First-principles data

rMGGAC run on monoclinic Cs₂ZrBr₅Cl [Cm] (remark: doubtful) finished: effective mass of electrons = 2.42 m₀
HISS run on rhombohedral Be₃CdZn₃Se₇ [R3m], on the lattice of Be3CdZn3S7 finished: computed lowest direct bandgap = 3.036 eV